Computed values

[r2SCAN+rVV10] amorphous Zn38Al32B30 oxide (remark: a learned potential made the glass): density = 3.603 g/cm³, Young's modulus = 86.0 GPa, mean coordination of the cations = 3.99, mean bond length = 1.772 Å, formation energy = -2.45 eV/atom
[DFT (r2SCAN)] (SiO2)0.13(TeO2)0.87 glass (remark: a learned potential made the glass): static dielectric constant = 20.5
[DFT (r2SCAN)] Si0.95Sr0.05O0.818N0.755 glass (remark: a learned potential made the glass): static dielectric constant = 6.57
[DFT (r2SCAN)] amorphous Si64Al28Zr8 oxynitride with 35% N (remark: a learned potential made the glass): static dielectric constant = 8.17
[DFT (r2SCAN)] 67.9HfO2·19La2O3·13.1SiO2 glass (remark: a learned potential made the glass): static dielectric constant = 17.7
[r2SCAN with HSE06's shift] amorphous Si70B15Y15 oxide (remark: a learned potential made the glass): computed Tauc gap = 6.87 eV, refractive index at 633 nm = 1.547
[DFT (r2SCAN)] 39.9Ta2O5·60.1ZrO2 glass (remark: a learned potential made the glass): static dielectric constant = 22.5
[hybrid DFT (HSE06)] 45La2O3·21.7Al2O3·18.3SiO2·15TiO2 glass (remark: a learned potential made the glass): computed gap with tail states = 5.20 eV
[r2SCAN+rVV10] 90.1HfO2·6Ta2O5·3.8Y2O3 glass (remark: a learned potential made the glass): density = 8.908 g/cm³, Young's modulus = 140 GPa, mean coordination of the cations = 6.35, mean bond length = 2.109 Å, formation energy = -3.65 eV/atom
[DFT (r2SCAN)] amorphous La71Al20Si9 oxynitride with 8% N (remark: a learned potential made the glass): static dielectric constant = 22.3
[DFT (r2SCAN)] amorphous Co84Ta10W6 (remark: a learned potential made the glass): density = 10.99 g/cm³, mean coordination = 12.6, mean bond length = 2.569 Å, formation energy = 0.122 eV/atom
[DFT (r2SCAN)] amorphous B35Ti35Zr30 (remark: a learned potential made the glass): density = 5.335 g/cm³, mean coordination = 11.3, mean bond length = 2.745 Å, formation energy = -0.292 eV/atom
[DFT (r2SCAN)] 67.3In2O3·19.6Ga2O3·13.1GeO2 glass (remark: a learned potential made the glass): static dielectric constant = 14.6
[r2SCAN with HSE06's shift] 65.9HfO2·15.6Al2O3·18.5TiO2 glass (remark: a learned potential made the glass): computed Tauc gap = 4.33 eV, refractive index at 633 nm = 2.062
[r2SCAN+rVV10] Zr0.64Y0.36O1.324N0.331 glass (remark: a learned potential made the glass): density = 5.346 g/cm³, Young's modulus = 135 GPa, mean coordination of the cations = 6.04, mean bond length = 2.203 Å, formation energy = -3.29 eV/atom
[r2SCAN with HSE06's shift] 81.3SiO2·7Y2O3·11.8SrO glass (remark: a learned potential made the glass): computed Tauc gap = 6.67 eV, refractive index at 633 nm = 1.568
[a learned potential] Ge36Se64 glass: density = 4.139 g/cm³, number density = 32.50 atoms/nm³, mean coordination = 2.718
[DFT (r2SCAN)] amorphous Si70La16Mg14 oxynitride with 69% N (remark: a learned potential made the glass): static dielectric constant = 11.5
[DFT (r2SCAN)] Ag5Ge15Si24Se56 glass (remark: a learned potential made the glass): static dielectric constant = 11.2
[r2SCAN with HSE06's shift] 47.9ZnO·19.8In2O3·20.4SnO2·12ZrO2 glass (remark: a learned potential made the glass): refractive index at 633 nm = 2.076
[r2SCAN with HSE06's shift] amorphous Ta53Al47 oxide (remark: a learned potential made the glass): computed Tauc gap = 4.89 eV, refractive index at 633 nm = 1.915
[DFT (r2SCAN)] (In2O3)0.368(Ga2O3)0.342(SnO2)0.291 glass (remark: a learned potential made the glass): static dielectric constant = 14.8
[r2SCAN+rVV10] 77.8TiO2·8.1Ta2O5·14.1ZnO glass (remark: a learned potential made the glass): density = 5.001 g/cm³, Young's modulus = 124 GPa, mean coordination of the cations = 5.64, mean bond length = 1.964 Å, formation energy = -3.09 eV/atom
[r2SCAN+rVV10] Si11Sb13Se76 glass (remark: a learned potential made the glass): density = 4.268 g/cm³, Young's modulus = 14.9 GPa, mean coordination = 2.37, mean bond length = 2.430 Å, formation energy = -0.160 eV/atom
[hybrid DFT (HSE06)] Ga6Ge12Sb20Se62 glass (remark: a learned potential made the glass): computed gap without tail states = 2.23 eV
[r2SCAN with HSE06's shift] 62.6Al2O3·37.4SiO2 glass (remark: a learned potential made the glass): computed Tauc gap = 5.90 eV, refractive index at 633 nm = 1.630
[r2SCAN with HSE06's shift] Si0.84B0.16O0.731N0.792 glass (remark: a learned potential made the glass): computed Tauc gap = 4.92 eV, refractive index at 633 nm = 1.772
[DFT (r2SCAN)] 45B2O3·32Al2O3·23P2O5 glass (remark: a learned potential made the glass): static dielectric constant = 4.69
[r2SCAN with HSE06's shift] 77La2O3·23MgO glass (remark: a learned potential made the glass): computed Tauc gap = 4.91 eV, refractive index at 633 nm = 2.083
[r2SCAN with HSE06's shift] amorphous Ge50As19Se31 (remark: a learned potential made the glass): refractive index at 1550 nm = 4.062
[r2SCAN with HSE06's shift] 37Al2O3·31.5CaO·31.5SiO2 glass (remark: a learned potential made the glass): computed Tauc gap = 5.91 eV, refractive index at 633 nm = 1.627
[r2SCAN+rVV10] Si38C62 glass (at.%, 2.297 g/cc) (remark: a learned potential made the glass): Young's modulus = 190 GPa, mean bond length = 1.832 Å, formation energy = 0.471 eV/atom, pressure = -5.4 GPa